Simulation summary

SG4 predicts that the (110) surface plane of Ga2Pd2PtRh in Pmc21, no. 26 (film 10.8 angstroms in thickness) has a work function of 4.6 eV.